First-principles data

formula & method & remark & result \\
\hline
P63/mmc Ta2GaC(0001) on Fm-3m Au(111) & r2SCAN+rVV10 & - & separation work 4.12 J/m²; d$_{min}$ (film–substrate) 2.67 Å; ΔΦ (Ta$_{2}$GaC relative to Au) -0.0693 eV \\
Fm-3m Rh(100) on Pm-3m HoTl(100), fit 3 & r2SCAN+rVV10 & - & separation work 4.95 J/m²; d$_{min}$ (film–substrate) 2.77 Å; ΔΦ (Rh relative to HoTl) 1.67 eV \\
Cmcm ZrSi2(021) on Fddd Sc2S3(001), fit 2 & r2SCAN+rVV10 & this method failed a lab check: work of separation & separation work 0.685 J/m² \\
P4/nmm PbBrF(001) on P4mm BaTiO3(100) & r2SCAN+rVV10 & - & separation work 0.499 J/m²; d$_{min}$ (film–substrate) 2.87 Å; interface dipole potential -0.874 eV \\
Zn(0001)/polar orthorhombic hafnia-structured ZrO$_{2}$(110) interface & r2SCAN+rVV10 & this method failed a lab check: a work of adhesion's change between two substrates & ideal work of separation (W$_{sep}$) 0.940 J/m² \\
rhombohedral CaCO$_{3}$(10$\bar{1}$1) covered by fcc Ag(111) & r2SCAN+rVV10 & this method failed a lab check: work of separation & separation work 0.432 J/m² \\
orthorhombic Ta$_{3}$N$_{5}$(110) covered by α-SnWO$_{4}$(010) & r2SCAN+rVV10 & - & separation work 0.512 J/m²; d$_{min}$ (film–substrate) 2.00 Å; interface dipole potential -0.340 eV \\
Co(0001)/CaF$_{2}$(111) interface & r2SCAN+rVV10 & this method failed a lab check: a work of adhesion's change between two substrates & ideal work of separation (W$_{sep}$) 0.490 J/m²; min(W$_{sep}$, 2γ_metal) 0.493 J/m²; Young's contact angle 144 ° \\
Pm-3m TmAu(100) on Pnma BiCuS2(100) & r2SCAN+rVV10 & this method failed a lab check: work of separation & separation work 3.12 J/m² \\
tetragonal Ba$_{4}$Sb$_{2}$O(101) covered by orthorhombic OsP$_{2}$(010) & r2SCAN+rVV10 & - & separation work 1.14 J/m²; d$_{min}$ (film–substrate) 2.67 Å; interface dipole potential 3.09 eV \\
Fm-3m TiN(100) on P-421m BaSe3(100) & r2SCAN+rVV10 & this method failed a lab check: work of separation & separation work 0.795 J/m² \\
monoclinic ZrS$_{3}$(001) covered by cubic VN(100) & r2SCAN+rVV10 & this method failed a lab check: work of separation & separation work 0.584 J/m² \\